First-principles data

Compound	Symmetry	System	Method	Remark	Isotropic hyperfine constant a(²⁹Si) [MHz]	Anisotropic ²⁹Si hyperfine constant b (A∥ = a + 2b) [MHz]
silicon-I	-	Pt–Li complex (Pt_Si–Li_i), charge -1, spin 1, about Cs symmetry, nucleus: Si with 4 Si at 2.35 to 2.36 Å, 3.82 Å from the atom with the most spin, mean of 2 alike	PBEsol on HSE06 geometries	the ground state is unsure; sensitive to the k-mesh; rough, as it's sensitive to the k-mesh; the isotropic part lacks core polarization	-9.21	-0.94
4H-silicon carbide	-	Al–Cl complex (AlSi–ClC), 4H polytype, charge +1, spin 1/2, on the hexagonal site of C and the hexagonal site of Si, about Cs symmetry, nucleus: Si with 4 C at 1.88 to 1.90 Å and 1 Si at 2.62 Å, 2.62 Å from the atom with the most spin, mean of 2 alike	r2SCAN on HSE06 geometries	the isotropic part lacks core polarization	-22.9	-0.96
α-quartz silica	-	Mg–Li complex (Mg_Si–Li_i), charge +1, spin 1, about C2 symmetry, nucleus: Si with 4 O at 1.60 to 1.64 Å, 3.3 Å from the atom with the most spin, mean of 2 alike	DD-PBE0 on HSE06 geometries	the ground state is unsure; the isotropic part lacks core polarization	0.53	-0.26
Si2N2O	Cmc21	B on Si's site next to O on N's site, charge -1, spin 1/2, about C1 symmetry, nucleus: Si with 1 O at 1.65 Å and 3 N at 1.69 to 1.75 Å, 3.07 Å from the atom with the most spin	HSE06 hybrid DFT	this charge is never the stable one; the isotropic part lacks core polarization	-179	-6.49
zinc-blende Si0.5Ge0.5	F-43m, #216	P–Sb complex (PGe–SbSi), an ordered alloy, charge +1, spin 1/2, about C3v symmetry, nucleus: Si with 4 Ge at 2.40 Å, 5.83 Å from the atom with the most spin, mean of 3 alike	DD-PBE0 on HSE06 geometries	the isotropic part lacks core polarization	-24.8	-1.08
HfSiO4	I41/amd	Ti on Hf's site, charge -1, spin 1/2, about D2d symmetry, nucleus: Si with 4 O at 1.61 to 1.63 Å, 3.6 Å from the atom with the most spin, mean of 4 alike	PBEsol on HSE06 geometries	the isotropic part lacks core polarization	0.89	0.35
beta-silicon nitride	P6_3/m, #176	Nb at the Si position (NbSi), charge 0, spin 1/2, about Cs symmetry, nucleus: Si with 4 N at 1.69 to 1.74 Å, 3.03 Å from the atom with the most spin, mean of 2 alike	DD-PBE0 on HSE06 geometries	the isotropic part lacks core polarization	-33.8	-2.27